Simulation summary

Formula & Case & Theory & Remark & Result \\
\hline
non-crystalline HfO$_2$ with 6.7 surface OH per nm² & reaction O-H* + ZrCl4 → O-ZrCl3* + HCl (first ligand exchange), 1.19 nm² surface cell & rev-vdW-DF2//r2SCAN+rVV10 & not checked against measurements; one patch of a glass that a learned potential made & adsorption energy prior to reaction, negative for binding -2.30 eV; ΔE$_{rxn}$ from the separated reactants to the separated products -1.19 eV; reaction energy ΔE, separated reactants → separated products, at the most favorable site found -1.22 eV; E$_{rxn}$ with the gaseous product still adsorbed, relative to the separated reactants -1.19 eV; energy of desorption of the gaseous product 0.00 eV \\
clean Si(001)-2×1 & reaction C2H4(g) → C2H4* (addition to dangling bonds; one C atom bonds to each site) at the two atoms of one dimer (bare Si and bare Si), 2.36 nm² cell & RPBE//r2SCAN+rVV10 & not checked against measurements & adsorption energy prior to reaction, negative for binding -0.20 eV; reaction energy relative to the separated reactants -1.59 eV \\
Ge(100)-(2×1) with 0.5 ML OH and 0.5 ML H, one of each per dimer, every OH on the same side of the dimer row & reaction O-H* + AlCl3 → O-AlCl2* + HCl (first ligand exchange), 1.28 nm² surface cell & ωB97M-V//r2SCAN+rVV10 & not checked against measurements & adsorption energy prior to reaction, negative for binding -2.43 eV; ΔE$_{rxn}$ from the separated reactants to the separated products -1.30 eV; E$_{rxn}$ with the gaseous product still adsorbed, relative to the separated reactants -1.54 eV; energy of desorption of the gaseous product 0.24 eV \\
a-SiO$_2$ (4.1 Si-CH$_3$/nm²) & etch step (*O)3Si(CH3) + HCl(g) → (*O)3SiCl + CH4(g) (HCl replacing CH3), scission of the 1.84 Å bond at the Si with starting bonds Si-O 1.61, 1.64, 1.66 Å and Si-C 1.84 Å, in-plane cell area 1.45 nm² & RPBE//r2SCAN+rVV10 & not checked against measurements; one patch of a glass that a learned potential made; one site of one small amorphous model & pre-reaction adsorption energy (negative = favorable) -0.03 eV \\
hydroxylated α-Al$_2$O$_3$ substrate, (0001) face, bridging OH site density 15.3 nm⁻² & reaction O-H* + Hf(MeCp)2Me(OMe) → O-Hf(MeCp)2(OMe)* + CH4 (first ligand exchange), 1.37 nm² surface cell & rev-vdW-DF2//r2SCAN+rVV10 & not checked against measurements & adsorption energy prior to reaction, negative for binding -0.84 eV; ΔE$_{rxn}$ from the separated reactants to the separated products -1.09 eV; reaction energy ΔE, separated reactants → separated products, at the most favorable site found -1.75 eV; E$_{rxn}$ with the gaseous product still adsorbed, relative to the separated reactants -1.31 eV; energy of desorption of the gaseous product 0.22 eV \\
otherwise H-covered Si(110) & reaction SiHCl3(g) → SiHCl2* + Cl* (dissociative adsorption; SiHCl2 goes to the Ge atom and Cl to the Si atom) at two bonded surface atoms (bare Si and bare Ge), 1.25 nm² cell & HSE06-D3(BJ)//r2SCAN+rVV10 with a ωB97M-V cluster correction & not checked against measurements & adsorption energy prior to reaction, negative for binding -0.49 eV; reaction energy relative to the separated reactants -2.27 eV \\
pristine bixbyite In$_2$O$_3$(111) surface & ligand transfer O* + SF4 → O-SF3* + F*, which hands F to a top In atom (originally bonded to 5 O), 1.78 nm² surface cell & rev-vdW-DF2//r2SCAN+rVV10 & not checked against measurements & pre-reaction adsorption energy, negative for a bound state -0.78 eV \\
clean 2×1-reconstructed Si(001) surface with one As impurity just beneath the reaction site & reaction SiH4(g) → SiH3* + H* (dissociative adsorption) at the two atoms of one dimer (bare Si and bare Si), 2.36 nm² surface cell & rev-vdW-DF2//r2SCAN+rVV10 & not checked against measurements & adsorption energy prior to reaction, negative for binding -0.35 eV; reaction energy relative to the separated reactants -1.86 eV \\
otherwise H-covered Ge(001)-2×1 & reaction GeH4(g) → GeH3* + H* (dissociative adsorption; GeH3 goes to the Ge atom and H to the Sn atom) at the two atoms of one dimer (bare Ge and bare Sn), 2.56 nm² cell & r2SCAN+rVV10 & not checked against measurements & adsorption energy prior to reaction, negative for binding -0.39 eV; reaction energy ΔE, separated reactants → product, at the most favorable site found -1.56 eV \\
β-Si$_3$N$_4$(0001) with surface group densities of 6.0 nm⁻² for OH and 6.0 nm⁻² for NH & etch step (*N)2(*NH)Si(OH) + HF(g) → (*N)2(*NH)SiF + H2O(g) (HF replacing OH, with a neighbouring group of the surface as the proton's relay), 1.50 nm² surface cell & HSE06-D3(BJ)//r2SCAN+rVV10 with a ωB97M-V cluster correction & not checked against measurements; the surface is metastable, as it has a lower form & pre-reaction adsorption energy (negative = favorable) -0.52 eV; ΔE (separated reactants → separated products) -0.30 eV; energy of reaction from infinitely separated reactants to surface-bound products prior to desorption -0.79 eV; desorption energy E$_{des}$ of the volatile product 0.49 eV \\
β-ZrF4(100) & ligand transfer F* + Si(CH3)3(NMe2) → NMe2* + SiF(CH3)3, which hands NMe2 to a top Zr atom (originally bonded to 6 F), 1.54 nm² cell & ωB97M-V//r2SCAN+rVV10 & not checked against measurements & pre-reaction adsorption energy, negative for a bound state -1.76 eV; ΔE$_{rxn}$ (separated reactants → separated products) -0.31 eV; energy change from the separated reactants to the products as adsorbed, desorption not included -1.15 eV; ΔE$_{des}$ of the gaseous product 0.84 eV \\
c(4×4)β reconstruction of clean GaAs(001) & reaction Si2H6(g) → SiH3* + SiH3* (dissociative adsorption) at the two atoms of one dimer (bare As and bare As), central dimer of the block, 1.28 nm² surface cell & r2SCAN+rVV10 & not checked against measurements & adsorption energy prior to reaction, negative for binding -0.34 eV \\
HfF$_4$(100) surface with one added formula unit of HfF$_4$ & ligand transfer F* + Al(CH3)3 → CH3* + AlF(CH3)2, which hands CH3 to the added Hf atom (originally bonded to 6 F), 1.52 nm² surface cell & r2SCAN+rVV10 & not checked against measurements & pre-reaction adsorption energy, negative for a bound state -1.48 eV; ΔE$_{rxn}$ (separated reactants → separated products) 0.21 eV; energy change from the separated reactants to the products as adsorbed, desorption not included -1.77 eV; ΔE$_{des}$ of the gaseous product 1.97 eV \\
non-crystalline InGaZnO$_4$ with 6.9 surface OH per nm² & reaction O-H* + SiH3(NiPr2) → O-SiH3* + HNiPr2 (first ligand exchange), 1.16 nm² surface cell & r2SCAN+rVV10 & not checked against measurements; one patch of a glass that a learned potential made & adsorption energy prior to reaction, negative for binding -0.96 eV; ΔE$_{rxn}$ from the separated reactants to the separated products -0.77 eV; reaction energy ΔE, separated reactants → separated products, at the most favorable site found -0.92 eV \\
bare Cu(111) surface & reaction AlMe3 → AlMe2* + Me* (dissociative adsorption), 0.88 nm² surface cell & r2SCAN+rVV10 & not checked against measurements & adsorption energy prior to reaction, negative for binding -1.10 eV; reaction energy relative to the separated reactants -1.12 eV \\
fluorinated β-Ga2O3(010), with 11.6 F per nm² & ligand transfer F* + Hacac → acac* + HF, which hands acac to a top Ga atom (originally bonded to 3 F and 2 O), 1.37 nm² cell & ωB97M-V//r2SCAN+rVV10 & not checked against measurements; the surface is metastable, as it has a lower form & pre-reaction adsorption energy, negative for a bound state -2.05 eV; ΔE$_{rxn}$ (separated reactants → separated products) -0.91 eV; energy change from the separated reactants to the products as adsorbed, desorption not included -1.58 eV; ΔE$_{des}$ of the gaseous product 0.67 eV; reaction energy with the surface in its lowest-energy configuration found, separated reactants to separated products -1.12 eV \\